First-principles data

cubic double perovskite strontium aluminum tantalate by PBEsol → lowest optical phonon at the zone centre (negative if imaginary) -49.00 cm⁻¹, mean electronic relative permittivity 4.386, long-wavelength refractive index (mean over directions) 2.094, birefringence (extraordinary less ordinary index) 0.000